Calculated properties

Formula; Space group; Method; Bulk modulus B0 [GPa]
Li2CaOS; P4/mmm; SevenNet-l3i5 (machine-learned potential); 68
ZrTiCo2Cu2In2; P-4m2; MACE-MPA-0 (machine-learned potential); 139
BaSrZr2O6; I-42m; rigid-ion Morse (force field); 158
Cs2Rb2AuBr3; Cmmm; PET-OMat-S (machine-learned potential); 10
La2NiCu; Amm2; MACE-MPA-0 (machine-learned potential); 45
CsRb3Pt2H4; Amm2; PET-MAD-S 1.6 (machine-learned potential); 18
KRbLaYTeS3; Pm; PBEsol; 36
Pb6SeSTe4; C2/m; PBEsol; 48